[r2SCAN] chalcopyrite cadmium tin phosphide [#122]: density = 4.77 g/cc, energy above the convex hull of competing phases = -26 meV/atom, cohesive energy (E_coh) = 2.95 eV atom⁻¹; vs expt.: density 4.853 g/cm³ (chalcopyrite, X-ray)